At the optB88-vdW//rev-vdW-DF2 level, *CF$_3$ → *CF$_2$ + *F over Rh(100) (remark: the same calculation in rev-vdW-DF2 missed its lab check) shows a reaction barrier measured from the adsorbed reactant of 0.32 eV.
At the optB88-vdW//rev-vdW-DF2 level, the reaction MoO2(acac)2* → MoO2(CH3C(O)CC(CH3)O)(acac)* + H* on Mo(110) precovered with 9.1 O per nm² (1.75 nm² cell, acac: acetylacetonate) (remark: the same calculation in rev-vdW-DF2 missed its lab check on clean surfaces' barriers; the barrier may be too high, as the path starts above the reactants' lowest state) shows a reaction barrier measured from the adsorbed reactant of 1.31 eV, a transition-state energy referenced to the vapour-phase reactant of -3.74 eV and a transition-state destabilisation relative to the clean surface, both energies referenced to the gas (positive = less stable) of 1.53 eV.
At the RPBE//rev-vdW-DF2 level, the surface reaction H$_2$O* → OH* + H* over Ru(0001) at a Me-amd coverage of 3.1 per nm² (1.59 nm² cell, Me-amd: N,N'-dimethylacetamidinate) shows a reaction barrier measured from the adsorbed reactant of 0.55 eV and a reverse activation barrier from the separately adsorbed products of 0.72 eV.
According to rev-vdW-DF2, the elementary step H$_2$O$_2$* → OOH* + H* on Ir(111) precovered with 1.9 cyclopentadienyl groups per nm² (1.61 nm² cell) (remark: this method missed its lab check on clean surfaces' barriers; the layer has a lower arrangement that the search missed) has a reaction barrier measured from the adsorbed reactant of 0.39 eV.